DFT results

* H-terminated Si(001)-(2×1) under −1.5% biaxial strain, neutral N atom on Si's site, 2.29 nm² cell: RPBE//r2SCAN+rVV10 (remark: r2SCAN+rVV10 missed its lab check) segregation energy from the 9th atomic layer to the surface layer, with the displaced H of that site given off as ½ H2, negative if favorable -1.50 eV